r2SCAN meta-GGA gives RuB3 in #11 a formation enthalpy of -0.2 eV/atom.
r²SCAN+rVV10 predicts that Hg2GeBi4 in #160 has a formation enthalpy of 0.1 eV/atom.
r2SCAN meta-GGA gives Ca2RuIn in #160 a formation enthalpy of -0.3 eV/atom.
r²SCAN+rVV10 gives Nb2VSe8S in #11 a formation enthalpy of -0.8 eV/atom.
r2SCAN meta-GGA gives Be2SiO4 in #82 a formation enthalpy of -2.9 eV/atom. Measurements on Be2SiO4 (phenacite, R-3) find a formation enthalpy of -2149.3 kJ/mol (298 K).
r²SCAN+rVV10 predicts that Na3SbTeSe3 in #160 has a formation enthalpy of -0.8 eV/atom.
r²SCAN+rVV10 gives AgAu(OH)2 in #2 a formation enthalpy of -0.5 eV/atom.
r²SCAN+rVV10 gives Bi3SbTe4Se2 in R-3m a formation enthalpy of -0.3 eV/atom.
r2SCAN meta-GGA predicts that LiBa2Ge3 in P6/mmm has a formation enthalpy of -0.6 eV/atom.
r2SCAN meta-GGA predicts that BaPdAl2O5 in #24 has a formation enthalpy of -2.6 eV/atom.
r2SCAN meta-GGA gives Cr2MnGe in #11 a formation enthalpy of 0.0 eV/atom.
r²SCAN+U predicts that MoO in #115 has a formation enthalpy of -1.2 eV/atom.
r²SCAN+rVV10 predicts that NbCuSiSb in #129 has a formation enthalpy of -0.1 eV/atom.
r²SCAN+rVV10 gives BaBiVO5 in #1 a formation enthalpy of -2.5 eV/atom.
r²SCAN+U predicts that MgMo4O8 in #5 has a formation enthalpy of -2.0 eV/atom.
r²SCAN+rVV10 gives Si3S7 in P-1 a formation enthalpy of -0.6 eV/atom.
r2SCAN meta-GGA gives Nb2Rh2B3 in Pc a formation enthalpy of -0.7 eV/atom.
r²SCAN+U gives YNiNbO5 in #12 a formation enthalpy of -2.9 eV/atom.
r²SCAN+U gives MnAlO2(BO3) in #2 a formation enthalpy of -2.6 eV/atom.
r2SCAN meta-GGA gives Al3BN4 in Pmn21 a formation enthalpy of -1.4 eV/atom.
r²SCAN+U gives Na2Ti4OsVO14 in #160 a formation enthalpy of -2.6 eV/atom.
r²SCAN+rVV10 gives Au2(Se2)2(S2O6) in C2/m (no spin) a formation enthalpy of -0.7 eV/atom.
r2SCAN meta-GGA predicts that GdScV2Ge2 in I4mm has a formation enthalpy of -0.6 eV/atom.
r2SCAN meta-GGA gives PaNiAg4 in #129 a formation enthalpy of 0.0 eV/atom.
r2SCAN meta-GGA predicts that Mg4Mn3Ga3 in #63 has a formation enthalpy of -0.2 eV/atom.
r²SCAN+U+rVV10 gives Cu2MoO4 in #148 a formation enthalpy of -1.3 eV/atom.
r²SCAN+rVV10 gives AuTaWTe5 in P1 a formation enthalpy of -0.1 eV/atom.
r2SCAN meta-GGA predicts that Ba3V2O7 in #14 has a formation enthalpy of -3.0 eV/atom.
r²SCAN+U predicts that Ru2VO6 in #14 has a formation enthalpy of -1.7 eV/atom.
r2SCAN meta-GGA gives NiGe4 in #164 a formation enthalpy of -0.1 eV/atom.
r2SCAN meta-GGA predicts that Ti4N in #65 has a formation enthalpy of -0.8 eV/atom.
r²SCAN+rVV10 predicts that Gd2SnO5 in #8 has a formation enthalpy of -3.1 eV/atom.